DFT results

| Formula | System | Functional | Remark | Result |
|---|---|---|---|---|
| amorphous Ga2O3 (a-Ga2O3) | O atom (neighbours Ga at 1.85 Å (which has 4 O), Ga at 1.94 Å (5 O), Ga at 2.05 Å (5 O); 2.5 Å from the defect) at an O vacancy (charge +2; the missing O was bonded to 3 Ga; nearest metals Ga at 2.2 Å, Ga at 2.5 Å, Ga at 2.5 Å, Ga at 3.0 Å and Ga at 3.6 Å), 1 eV broadening, energy scale calibrated to ZnO's measured peak | LAK with a full core hole on r²SCAN geometries | such values missed their lab check; a learned potential made the glass | photon energy at which the O K-edge absorption cross section first reaches 0.25 Mb 531.92 eV; center of mass of the O K-edge XAS spectrum between 528 and 548 eV 538.49 eV; energy of the 1st of 3 peaks in the oxygen K-edge X-ray absorption spectrum 534.0 eV; position of the 2nd of 3 oxygen K-edge absorption peaks 538.8 eV; energy of the 3rd of 3 peaks in the O K-edge XAS spectrum 541.4 eV |
| amorphous In-Zn oxide (In:Zn = 1:2) | O atom (bonded to 2 In and 2 Zn at 1.98 to 2.36 Å), defect-free, quenched sample 7 | LAK on r²SCAN geometries | such values missed their lab check; a learned potential made the glass | C_Q(¹⁷O) 2.73 MHz |